Computed values

We ran r2SCAN+rVV10 on a self-supporting (101)-cut sheet of orthorhombic HfO$_2$ (polar space group Pmn2_1, No. 31) made up of 8 layers of cations (indexed to lattice parameters 3.4, 5.1 and 3.8 Å, clean slab, sides designated by its bulk-truncated polarization) (remark: not checked against measurements; the film left that phase as it relaxed, and what it became depends on the search) and found that its half the slab's total excess 2D stress along the 5.09 Å lattice vector (tensile positive) is 2.47 N/m, its excess in-plane normal force per unit width per face perpendicular to the 5.09 Å cell edge (positive in tension) is 3.19 N/m and its per-face excess shear stress magnitude along the 5.09 Å cell vector is 0.96 N/m.